Calculated properties

SiH2CH3 adsorbed at Ni/Si-terminated NiSi(111) with 1.9 nm⁻² of pre-adsorbed dmap, 1.54 nm² cell, dmap: 1-dimethylamino-2-propoxide / optB88-vdW//rev-vdW-DF2 (remark: the same calculation in rev-vdW-DF2 missed its lab check on clean surfaces; the layer has a lower arrangement that the search missed; the clean surface's cell may differ in width) / shift in adsorption energy vs. the clean surface (positive if weaker) -0.03 eV
α-cristobalite SiO2(101) with 4.9 single silanols per nm², band of the Hf-O stretch of O bonded to C and Hf (mixed with the skeletal bend at O bonded to C and Hf; one mode per cell) at the reacting site after the step O-HfCl3* + glycol → O-HfCl2(OCH2CH2OH)* + HCl (earlier: HfCl4 binds at O-H and loses Cl as HCl), 1.6 nm² cell / GGA-PBEsol (remark: such values missed their lab check in r2SCAN+rVV10; another conformer than in r2SCAN+rVV10; the product may have lower forms) / ν̃_harm 529 cm^-1
W in Im-3m, Ta migration by the vacancy mechanism, path: the lowest for long-range travel, on W's site, paired with a vacancy of W / r²SCAN (remark: the same calculation in PBEsol missed its lab check) / volume of migration, defined as +∂Em/∂p 0.8 Å3 / minimum ∂Em/∂ε_biax over orientations, (110) plane, tensile strain positive -80 meV/% / highest slope of migration energy vs. tensile biaxial strain in the (110) plane among hop orientations 45 meV/% / lowest (signed) strain coefficient of the migration energy among orientations, under uniaxial tension along [100] -10 meV/% / maximum strain derivative of the migration barrier over orientations, uniaxial stress along [100] (tensile strain positive) -4 meV/%
monoclinic zirconium dioxide in P21/c, aluminum-aluminum pair (Al_Zr–Al_Zr), charge -1, spin 1/2, about C1 symmetry, nucleus: Zr with 7 O at 2.03 to 2.33 Å, 2.22 Å from the atom with the most spin / r²SCAN on HSE06 geometries (remark: this charge is never the stable one; the isotropic part lacks core polarization; in a test radical the isotropic part was over 25% off the all-electron value) / ⁹¹Zr anisotropic hyperfine coupling constant b (A∥ = a + 2b) -1.52 MHz